First-principles data

## clean NiAl(110) surface with an adsorbed W_5 cluster, lowest heaped or upright form
r2SCAN+rVV10 results
minimum W–W distance within the cluster: 2.44 angstrom
shortest bond length to surface Ni: 2.44 angstrom
total Bader charge of the cluster: -0.68 e
cluster-projected net spin moment, Hirshfeld scheme: 0.0 μ_B
cluster adhesion energy referenced to the unrelaxed gas-phase cluster in its supported shape (positive means bound): 12.14 eV